NaInPb6 in P-6m2 was studied in anisotropic Eliashberg theory in PBEsol, where its superconducting temperature by anisotropic Eliashberg theory equals 3.9 K.
Nb3Bi2 in I4/mmm was studied in anisotropic Eliashberg theory in PBEsol, where its superconducting temperature by anisotropic Eliashberg theory equals 1.1 K.
Within anisotropic Eliashberg theory in PBEsol, LiRh6B4 in P-6m2 is found to have a superconducting temperature by anisotropic Eliashberg theory of 0.0 K.
Within anisotropic Eliashberg theory in PBEsol, SrCd2Ge2 in I4/mmm is found to have a superconducting temperature by anisotropic Eliashberg theory of 4.7 K.
Experimentally, YRe2 (C14, P63/mmc) has a superconducting temperature of 1.83 K. Within anisotropic Eliashberg theory in PBEsol, YRe2 in Fd-3m is found to have a superconducting temperature by anisotropic Eliashberg theory of 7.4 K.
Ta2RuH in I4/mcm was studied in anisotropic Eliashberg theory in PBEsol, where its superconducting temperature by anisotropic Eliashberg theory equals 10.4 K.
MoP in P63/mmc was studied in anisotropic Eliashberg theory in PBEsol, where its superconducting temperature by anisotropic Eliashberg theory equals 1.5 K.
Within anisotropic Eliashberg theory in PBEsol, Zr3TiPb2N2 in P3m1 is found to have a superconducting temperature by anisotropic Eliashberg theory of 0.4 K.
Within anisotropic Eliashberg theory in PBEsol, LiTc3Pt2 in P-6m2 is found to have a superconducting temperature by anisotropic Eliashberg theory of 8.2 K.
Within anisotropic Eliashberg theory in PBEsol, RaSrSb in I4/mmm is found to have a superconducting temperature by anisotropic Eliashberg theory of 0.0 K.
Within anisotropic Eliashberg theory in PBEsol, Lu2TaMoC4 in R-3m is found to have a superconducting temperature by anisotropic Eliashberg theory of 13.1 K.
SrAu in Cmcm was studied in anisotropic Eliashberg theory in PBEsol, where its superconducting temperature by anisotropic Eliashberg theory equals 0.0 K.
Experiment gives LaRh3B2 (P6/mmm) a superconducting temperature of 2.7 K (CeCo3B2 type). Within anisotropic Eliashberg theory in PBEsol, LaRh3B2 in P6/mmm is found to have a superconducting temperature by anisotropic Eliashberg theory of 6.2 K.
Nb3Si2 in P4/mbm was studied in anisotropic Eliashberg theory in PBEsol, where its superconducting temperature by anisotropic Eliashberg theory equals 5.4 K.
YPdCu4 in F-43m was studied in anisotropic Eliashberg theory in PBEsol, where its superconducting temperature by anisotropic Eliashberg theory equals 0.0 K.
Th2Sc in I4/mmm was studied in anisotropic Eliashberg theory in PBEsol, where its superconducting temperature by anisotropic Eliashberg theory equals 1.5 K.
hexagonal Laves phase Mg2Ir3Si was studied in anisotropic Eliashberg theory in PBEsol, where its superconducting temperature by anisotropic Eliashberg theory equals 9.3 K.
LaAgAl2 in R-3m was studied in anisotropic Eliashberg theory in PBEsol, where its superconducting temperature by anisotropic Eliashberg theory equals 1.8 K.
Within anisotropic Eliashberg theory in PBEsol, Sc2TlC in R3m is found to have a superconducting temperature by anisotropic Eliashberg theory of 0.8 K.
Within anisotropic Eliashberg theory in PBEsol, IrPdBe2 in Fm-3m is found to have a superconducting temperature by anisotropic Eliashberg theory of 0.0 K.
AsTe in Fm-3m was studied in anisotropic Eliashberg theory in PBEsol, where its superconducting temperature by anisotropic Eliashberg theory equals 7.0 K.
Within anisotropic Eliashberg theory in PBEsol, Ra2Pt in P63mc is found to have a superconducting temperature by anisotropic Eliashberg theory of 0.0 K.
Th4C3P in Pm-3m was studied in anisotropic Eliashberg theory in PBEsol, where its superconducting temperature by anisotropic Eliashberg theory equals 5.4 K.
YRuAsO in P4/nmm was studied in anisotropic Eliashberg theory in PBEsol, where its superconducting temperature by anisotropic Eliashberg theory equals 0.0 K.